DFT results

crystal, symmetry, method, linear birefringence, index of refraction
rhombohedral Bi2Ge3Te6, R-3m, "r2SCAN, of the electrons alone, at long wavelengths", 1.226, 6.255